Compound, Symmetry, System, Theory, r2SCAN molecular adsorption energy of H2O [eV]
Mg2In12Sn10PTe23, "Imm2, #44", (103)-oriented surface, r²SCAN, -0.81
TiMo3C3, "Pmma, #51", (100)-oriented surface, r²SCAN, -0.69
NiFeTi3Mo17S39, P1, (001) surface, r²SCAN, -1.19
Pd3In2P, "Cmcm, #63", (010)-oriented surface, r²SCAN, -0.54
Cu13Ge2, P-1, (113) surface, r²SCAN, -0.31
δ-WN, P-6m2, (0001) surface, r²SCAN, -0.57
chalcopyrite MgSnAs2, -, (110)-oriented surface, r²SCAN, -1.23
Ti2AuB, "Cmcm, #63", (010)-oriented surface, r²SCAN, -0.28
W3Pd, P4/nmm, (001) surface, r²SCAN, -0.55
NdBi15SbOSe10, "Pm, #6", (001)-oriented surface, r²SCAN, -0.11
LiMgMnIn13GaAs16, "C2, #5", (011)-oriented surface, r²SCAN, -1.12
Rh2WO6, P42/mnm, (110) surface, r²SCAN, -1.40